First-principles data

| Formula | Space group | System | Functional | Remark | Calculated smallest direct gap [eV] | measured |
|---|---|---|---|---|---|---|
| CaIn<sub>2</sub>SnO<sub>6</sub> | #146 | ε<sub>biax</sub> = -0.75% in the (10-10) plane | HISS | - | 4.397 | - |
| hafnium silicate | #119 | - | HSE06 | - | 5.560 | - |
| CsNbS<sub>2</sub> | #187 | - | SCAN | - | 1.114 | - |
| ordered CdS<sub>0.25</sub>Se<sub>0.75</sub> | #6 | ε<sub>biax</sub> = +0.8% in the (001) plane | GW (G0W0@HSE06) | - | 1.696 | - |
| Mg3Zn3S4Te2 | P3m1 | - | PBEsol+D3 | doubtful: the gap is so narrow that the bands may be crossed or inverted | 0.093 | - |
| SrClI | #129 | - | evGW0@r²SCAN | - | 6.415 | - |
| elpasolite-type Cs<sub>2</sub>NaAlF<sub>6</sub> | - | ε<sub>biax</sub> = -2% in the (001) plane | GLLB-SC | - | 12.62 | - |
| LaBiO2Se | P21/m | +3% uniaxial strain along [001], other dimensions held | r²SCAN+D3(BJ) | - | 2.748 | - |
| CuPt-ordered Ga<sub>0.5</sub>Al<sub>0.5</sub>As | - | ε<sub>biax</sub> = -1.5% in the (0001) plane | evGW0@r²SCAN | - | 2.210 | - |
| Sc<sub>2</sub>GaAl<sub>2</sub>N<sub>5</sub> | #119 | - | HISS | - | 4.358 | - |
| CuAu-ordered copper aluminum diselenide | - | - | LDA | - | 0.741 | CuAlSe2 (I-42d): band gap 2.7 eV |
| Ge<sub>4</sub>Se<sub>2</sub>STe | #65 | - | mTASK | doubtful: the gap is so narrow that the bands may be crossed or inverted | 0.156 | - |